DFT results

monoclinic AuAl (space group P21/m, monoclinic), V_Au-V_Al divacancy, lattice parameter β = 92 deg; PBEsol + transition-state theory with r2SCAN vibrations (remark: the same calculation in r2SCAN missed its lab check on diffusion in compounds; a lower path may exist); log10 of the defect diffusion coefficient Dd in cm²/s at 300 °C across (100): -8.6
a parallel bilayer of WSe2 in AbA BcB stacking, under a vertical pressure of 8 GPa, sites lettered from the bottom, anions in capitals; HSE06 on r2SCAN+rVV10 geometries (remark: not checked against measurements); calculated band gap: 1.30 eV
gaseous Cu(dmap)2, dmap: 1-dimethylamino-2-propoxide; ωB97M-V//ωB97X-D3(BJ); ground-state spin degeneracy 2S+1: 2
clean TiN(100) surface, bis(tert-butylimido)bis(dimethylamido)molybdenum adsorbed, 1.78 nm² of surface per supercell; transition-state theory on rev-vdW-DF2//r2SCAN+rVV10 (remark: not checked against measurements); Arrhenius activation energy Ea,des for desorption of the intact molecule, T = 250 °C: 3.43 eV; lg(k_des/s⁻¹), molecular desorption, T = 150 °C: -16.2; lg(k_des/s⁻¹), molecular desorption, T = 250 °C: -8.3; lg(k_des/s⁻¹), molecular desorption, T = 350 °C: -3.0; lg(k_des/s⁻¹), molecular desorption, T = 450 °C: 0.8
Hf2Si2O5N2 (amorphous), reaction Si-N + HF → Si-F + H-N of one molecule with one Si-N bond, at one 1.71 Å bond picked for a low transition state, with the attacked Si bonded to 1 O and 3 N, and the leaving N to 1 Si and 2 Hf at angles of 122° and 130° to the bond; r2SCAN+rVV10 (remark: a learned potential made the glass); calculated zone-center band gap of the bare supercell before adding the molecule: 3.14 eV
gas-phase ion-pair formation e⁻ + ZrF3(NMe2) → ZrF3⁺ + NMe2⁻ + e⁻; B2GP-PLYP-D3(BJ)//ωB97X-D3(BJ) (remark: not checked against measurements); thermochemical onset at 0 K: 11.44 eV
amorphous 1:3:2 indium-gallium-zinc oxide, In atom (bonded to 5 O; 3.58 Å from the defect) at interstitial H (charge -1; as H on metal; nearest metals Zn at 1.7 Å, In at 1.8 Å, Ga at 2.8 Å, In at 3.2 Å and Zn at 3.2 Å); r²SCAN (remark: not checked against measurements; a learned potential made the glass; the structure isn't a minimum in HSE06; usually not the lowest form at this charge; without the cell's charged background, about 0.2 eV higher per unit of positive charge; with the core hole its sign may differ); In 1s binding energy shift in the initial-state approximation, relative to the In mean in the pristine film: -0.72 eV; initial-state In 1s core-level binding energy shift relative to the same atom in the defect-free structure: -0.15 eV
rock-salt TaC, oxygen–vacancy defect pair (O_C–V_C), at the lowest point of the migration energy curve; RPBE (remark: not checked against measurements); lowest eigenvalue of the elastic dipole tensor (positive for lattice expansion): -0.8 eV; middle principal value of the elastic dipole tensor Pij (positive = expands the crystal): 0.2 eV; largest principal value of the elastic dipole tensor (positive for lattice expansion): 0.6 eV
a-InGaZnO4, O atom (of those within 4 Å) whose 1s level changes most at an O vacancy (charge +2); r2SCAN with a full core hole (remark: such values missed their lab check; a learned potential made the glass; some sites include a lasting rearrangement of the glass); O K-edge XAS centroid shift std. dev. (1σ, 64 sites): 0.27 eV; 3-site average of the K-edge NEXAFS centroid shift for O bonded to 2 Ga and 2 Zn, with respect to the same atom in the defect-free cell: -0.08 eV; 4-site average of the K-edge NEXAFS centroid shift for O bonded to 2 In and 1 Ga, with respect to the same atom in the defect-free cell: -0.21 eV; shift of the centroid of the O K-edge absorption (relative to the same atom without the defect, mean over the 9 sites where it's bonded to 2 In, 1 Ga and 1 Zn): -0.01 eV; 6-site average of the K-edge NEXAFS centroid shift for O bonded to 3 In and 1 Ga, with respect to the same atom in the defect-free cell: -0.31 eV; 4-site average of the K-edge NEXAFS centroid shift for O bonded to 3 In and 1 Zn, with respect to the same atom in the defect-free cell: -0.08 eV
Cl⁻ + FeCl(CO)4⁺ ion-pair channel of gas-phase FeCl2(CO)4 under electron impact; r2SCAN-D4//ωB97X-D3(BJ) (remark: not checked against measurements; a ground state's spin is unsure); thermochemical onset at 0 K: 7.16 eV
removal of one neutral hydrogen atom from gaseous SiH3⁻ to leave SiH2⁻; ωB97M-V//ωB97X-D3(BJ) (remark: not checked against measurements); ΔE of dissociation at 0 K: 3.28 eV
C2H6(ads) → C2H5(ads) + H(ads) on the Ir(211) surface; harmonic transition-state theory on RPBE//rev-vdW-DF2; log10 of the reverse rate constant in s⁻¹ at 300 °C, per site at unit coverages: 4.8; log10 of the reactive uptake coefficient per gas-surface collision at T = 300 °C: -6.2